Simulation summary

## Ca4MgTe5 (R-3m), at 1.5 GPa
HSE06 results
volumetric change: -3.323 %